Computed values

## ScRhCu₂ (space group P4/mmm)
HSE06 hybrid DFT results
density of states within about 0.2 eV of the Fermi level: 0.160 states/eV per atom
mean Fermi velocity: 5.949 10⁵ m/s
shear modulus (Hill average): 58.67 GPa
Young's modulus (Hill average): 154.2 GPa
elastic constant C11: 210.4 GPa
elastic constant C12: 108.6 GPa

## VFeSb (space group P6₃/mmc), +3% axial strain along [11̄00] at fixed cross-section
r2SCAN meta-GGA results
remark: doubtful: the cells may be in different spin or electronic states, so their differences needn't come from the stated change
density of states within about 0.2 eV of the Fermi level: 0.777 states/eV per atom
spin polarisation near the Fermi level: 24.71 %
largest spin moment on one atom: 2.302 μB

## In₄SnS₃ (space group I4/mmm), in the In₄GeS₃ lattice
N12 results
density of states within about 0.2 eV of the Fermi level: 0.254 states/eV per atom

## Lu3SeS2 (space group P-3m1)
optB88-vdW results
density of states within about 0.2 eV of the Fermi level: 0.461 states/eV per atom

## NbIrCo (space group P63/mmc)
HSE06 hybrid DFT results
density of states within about 0.2 eV of the Fermi level: 0.520 states/eV per atom

## V4ReMo3 (space group Fmmm)
HSE06 hybrid DFT results
density of states within about 0.2 eV of the Fermi level: 0.538 states/eV per atom

## TiWCu (space group P4/nmm)
DFT-LDA results
density of states within about 0.2 eV of the Fermi level: 0.524 states/eV per atom

## ordered Sn₀.₂₅Si₀.₇₅ (space group Cmcm)
HSE06 hybrid DFT results
density of states within about 0.2 eV of the Fermi level: 0.119 states/eV per atom

## Mo₄Se₃ (space group R3̄m), in the Bi₄Se₃ lattice
rVV10 results
density of states within about 0.2 eV of the Fermi level: 0.504 states/eV per atom
spin polarisation near the Fermi level: 34.52 %
largest spin moment on one atom: 2.647 μB

## BaScAl (space group I4/mmm)
r²SCAN+SOC results
remark: doubtful: the average over energy may be far from the value at the Fermi level itself, and can even change the other way
density of states within about 0.2 eV of the Fermi level: 0.467 states/eV per atom

## MgZr2Si (space group P4/mmm), on the lattice of MgZr2Ga
HSE06 hybrid DFT results
density of states within about 0.2 eV of the Fermi level: 0.694 states/eV per atom
mean Fermi velocity: 4.215 10⁵ m/s

## La3Zn2Al (space group P4/mmm)
SCAN results
density of states within about 0.2 eV of the Fermi level: 0.998 states/eV per atom

## PdNi2Al (space group P4/mmm), -1.5% uniaxial strain along [001], other dimensions held
rSCAN results
density of states within about 0.2 eV of the Fermi level: 0.632 states/eV per atom
mean Fermi velocity: 3.245 10⁵ m/s
spin polarisation near the Fermi level: -65.12 %
largest spin moment on one atom: 0.405 μB

## Ti2InN (space group R-3m)
OFR2 results
density of states within about 0.2 eV of the Fermi level: 0.567 states/eV per atom
mean Fermi velocity: 2.608 10⁵ m/s
energy relative to the P63/mmc structure: 34.64 meV/atom

## LiMgLaPd₂ (space group I4̄m2), uniaxial strain ε = +1.6% along [100]
OFR2 results
density of states within about 0.2 eV of the Fermi level: 0.481 states/eV per atom
energy relative to the unstrained cell: 0.701 meV/atom
uniaxial stress, positive in tension: 0.986 GPa

## Ni7Ge (space group Fm-3m), +3.6% biaxial strain in the (001) plane
r2SCAN meta-GGA results
density of states within about 0.2 eV of the Fermi level: 0.912 states/eV per atom
spin polarisation near the Fermi level: -59.49 %
largest spin moment on one atom: 0.838 μB
energy relative to the unstrained cell: 20.01 meV/atom
mean in-plane stress, positive in tension: 7.402 GPa

## SrPd₂Zn (space group R3̄m)
DFT (PBEsol) results
density of states within about 0.2 eV of the Fermi level: 0.335 states/eV per atom
mean Fermi velocity: 7.008 10⁵ m/s
shear modulus (Hill average): 28.26 GPa
Young's modulus (Hill average): 73.00 GPa
elastic constant C11: 131.7 GPa
elastic constant C12: 46.52 GPa

## Zr₂WN (space group P6₃/mmc)
HSE06 hybrid DFT results
density of states within about 0.2 eV of the Fermi level: 0.543 states/eV per atom

## Sc₃Ir₂Ag (space group P4/mmm)
LAK results
remark: doubtful
density of states within about 0.2 eV of the Fermi level: 0.357 states/eV per atom

## Au₂TiAl (space group Fm3̄m), in the Zr₂TiAl lattice
SCAN+rVV10 results
density of states within about 0.2 eV of the Fermi level: 0.501 states/eV per atom
mean Fermi velocity: 4.517 10⁵ m/s

## HfCu₅Al₄ (space group P4/mmm)
DFT-LDA results
density of states within about 0.2 eV of the Fermi level: 0.364 states/eV per atom

## MoRu4Co (space group R3), -0.8% biaxial strain in the (0001) plane
HSE06 hybrid DFT results
density of states within about 0.2 eV of the Fermi level: 0.818 states/eV per atom
energy relative to the unstrained cell: 2.705 meV/atom
mean in-plane stress, positive in tension: -4.609 GPa

## AuIn2 (space group P4/mmm)
optB88-vdW results
density of states within about 0.2 eV of the Fermi level: 0.362 states/eV per atom

## Ta₄W (space group I4/m)
r²SCAN+SOC results
density of states within about 0.2 eV of the Fermi level: 1.025 states/eV per atom

## LaRhAs (space group I4₁md), biaxial ε∥ = -2.25%, (001) plane
DFT (PBEsol) results
density of states within about 0.2 eV of the Fermi level: 0.510 states/eV per atom
energy relative to the unstrained cell: 6.995 meV/atom
mean in-plane stress, positive in tension: -2.413 GPa

## Mn2FePd (space group Pmm2), at 4 GPa
WC results
remark: doubtful: the cells may be in different spin or electronic states, so their differences needn't come from the stated change
density of states within about 0.2 eV of the Fermi level: 1.202 states/eV per atom
mean Fermi velocity: 2.010 10⁵ m/s

## LaCuZnGe2 (space group I-4m2)
DFT (PBEsol) results
density of states within about 0.2 eV of the Fermi level: 0.427 states/eV per atom
Drude plasma energy (mean over directions): 3.995 eV
Drude plasma energy (in the basal plane): 3.763 eV
Drude plasma energy (along c): 4.424 eV
resistivity times mean free path, ρλ (mean over directions): 17.57 10⁻¹⁶ Ω m²
resistivity times mean free path, ρλ (in the basal plane): 19.64 10⁻¹⁶ Ω m²

## Ag₅Sn (space group C2)
AM05 results
density of states within about 0.2 eV of the Fermi level: 0.270 states/eV per atom

## V4CN (space group C2/m)
revTPSS results
density of states within about 0.2 eV of the Fermi level: 0.558 states/eV per atom

## TiN, +3.6% [001]/[110] shear strain
HSE06 hybrid DFT results
density of states within about 0.2 eV of the Fermi level: 0.328 states/eV per atom
mean Fermi velocity: 9.005 10⁵ m/s

## La2Pd2PNO2 (space group P4mm)
r2SCAN meta-GGA results
remark: doubtful: this method may have relaxed the cell to another structure than the given one
density of states within about 0.2 eV of the Fermi level: 0.174 states/eV per atom

## Pb₃ZnSTe₃ (space group R3m), in the Hg₃ZnSTe₃ lattice
DFT-LDA results
density of states within about 0.2 eV of the Fermi level: 0.243 states/eV per atom